Simulation summary

At the PBEsol level, the band of the bend of NH bonded to three Ti (the 2nd highest in wavenumber of 3 such; 10 modes per cell) on TiN(111), with a full layer of NH in the places of the next N (0.9 nm² per periodic cell) (remark: not checked against measurements; an idealized termination; less sure, as it couples to atoms that were held) shows an infrared band strength per cell for out-of-plane polarisation of 0.0 km/mol.
At the rev-vdW-DF2 level, surface decomposition of AlH(CH3)Cl* to Al(CH3)Cl* + H* on the Al termination of RuAl(100) (remark: this method missed its lab check) shows a transition-state energy relative to the adsorbed reactant of 1.04 eV and an apparent activation energy relative to the gas-phase reactant of -1.25 eV.
According to detailed balance with unit sticking on rev-vdW-DF2, surface-bound SiO on silicon-terminated Mo5Si3(110) (remark: this method missed its lab check on binding energies) has a log₁₀ of the desorption rate coefficient in s⁻¹ at 200 °C of -7.3, a log₁₀ of the desorption rate coefficient in s⁻¹ at 300 °C of -3.2 and a log₁₀ of the desorption rate coefficient in s⁻¹ at 400 °C of -0.3.
At the CCSD(T)//ωB97X-D3(BJ) level, the gas-phase ion-pair formation e⁻ + Rh(OMe)2 → Rh(OMe)⁺ (rearranged) + OCH3⁻ + e⁻ (remark: not checked against measurements) shows a 0 K thermochemical limit for the reaction of 8.70 eV.